Simulation summary

| crystal | case | theory | remark | shortest Ta–Ta bond [angstrom] | Ta-Ta bond length (max) [angstrom] | interatomic distance of the Ta-C bond (substrate to adsorbate) [angstrom] |
|---|---|---|---|---|---|---|
| clean Ta(110) | surface Ta atom (bonded to 10 Ta, and to C of the adsorbate; 0.1 Å above the adsorbate-free surface's top heavy atom) beside reacted acetic acid (split into C2H3O (on Ta) and OH (on Ta)), adsorbed at an areal density of 0.81/nm² | r2SCAN+rVV10 | other products may be lower | 2.77 | 3.44 | 2.29 |